Computed values

Calculations on trigonal ordered PtSe1.75Te0.25 in P3m1 with HSEsol yield a computed electronic band gap of 0.00 eV.

With HSE06+D3(BJ), we obtain for rhombohedral Hf2PtS6 in R-3 (external pressure of 2 GPa) a computed electronic band gap of 1.95 eV.